Calculated properties

| Crystal | System | Theory | Remark | Result |
|---|---|---|---|---|
| amorphous SiO2 with 4.1 Si-CH3 per nm² | band of the umbrella of CH3 bonded to Si (6 modes per cell), simulation cell of 1.5 nm² | PBEsol | not checked against measurements; one small patch, and a learned potential made the glass; rough, from few k-points | in-plane IR intensity per cell (x + y) 190 km/mol |
| otherwise H-passivated (110) surface of Si | band of the Si-H stretch of SiH bonded to three Si (2 modes per cell) at the reacting site after the step SiH3Cl(g) → SiH3* + Cl* (at two bonded surface atoms (bare Si and bare Si)), simulation cell of 1.3 nm² | PBEsol | not checked against measurements; the product may have lower forms | IR band intensity per simulation cell (electric field along the surface normal) 10 km/mol |
| hydroxylated α-Al2O3(0001), with 15.3 bridging OH per nm² | band of the bend of OH bonded to two Al (the 3rd highest in wavenumber of 3 such; one mode per cell) at the reacting site before the step O-H* + HfCl4 → O-HfCl3* + HCl, 1.4 nm² cell | r2SCAN+rVV10 | not checked against measurements; less sure, as it couples to atoms that were held | IR band intensity per simulation cell (electric field along the surface normal) 2.2 km/mol |
| (0001) surface of β-Si$_3$N$_4$ bearing 6.0 NH$_2$ and 6.0 NH per square nanometer | band of the N-H stretch of weakly hydrogen-bonded NH bonded to two Si (one mode per cell) at the reacting site before the step N-MoF5* + NH3 → N-MoF4(NH2)* + HF (earlier: MoF6 binds at N-H and loses F as HF; one surface proton had also moved), simulation cell of 1.5 nm² | PBEsol | not checked against measurements | IR band intensity per simulation cell (electric field along the surface normal) 22 km/mol |
| 4H-SiC(0001), with one OH on each top Si atom | band of the torsion of CH3 bonded to Si (2 modes per cell) at the reacting site after the step O-H* + SiMe3(NMe2) → O-SiMe3* + HNMe2, 1.0 nm² cell | r2SCAN+rVV10 | not checked against measurements; an idealized termination; the product may have lower forms; less sure, as it couples to atoms that were held | IR band intensity per simulation cell (electric field along the surface normal) 0.6 km/mol |
| hydroxylated monoclinic HfO2(-111), with 2.3 terminal OH and 2.3 bridging OH per nm² | band of the Hf-O stretch of OH bonded to Hf (one mode per cell) at the reacting site before the step O-H* + WF6 → O-WF5* + HF, 1.3 nm² cell | PBEsol | not checked against measurements; less sure, as it couples to atoms that were held; rough, from few k-points | in-plane IR intensity per cell (x + y) 26 km/mol |
| Ge(100)-(2×1):H,OH (one of each per dimer, OH at the same end of every dimer in a row) | band of the symmetric C-H stretch of CH3 bonded to N (6 modes per cell) at the reacting site after the step O-H* + Hf(NMe2)4 → O-Hf(NMe2)3* + HNMe2, simulation cell of 1.3 nm² | r2SCAN+rVV10 | not checked against measurements; this method's intensities are noisy on Si and Ge, and weak ones by twofold or more; the product may have lower forms | IR band intensity per simulation cell (electric field along the surface normal) 140 km/mol |